DFT results

- (-111) face of monoclinic-phase ZrO2 hydroxylated to 2.3 terminal and 2.3 bridging OH nm⁻² with 2.3 coadsorbed H2O nm⁻², surface O atom (bonded to H and Zr, and to In of the adsorbate; level with the adsorbate-free surface's top heavy atom) beside the adsorbed product of the step O-H* + InMe3 → O-InMe2* + CH4, adsorbed at a surface density of 0.75 × 10¹⁴ per cm²: r2SCAN ΔSCF on r2SCAN+rVV10 geometries (remark: its lab check passed, but had no case like this; the product may have lower forms) core-level O 1s binding energy (from the vacuum level of the adsorbate-free surface, calibrated to one measured line) 536.06 eV, core-level O 1s binding-energy shift (relative to the substrate's own line) 1.55 eV, initial-state part of the O 1s shift (relative to the substrate's own line) 0.37 eV, final-state (screening) part of the O 1s shift (relative to the substrate's own line) 1.18 eV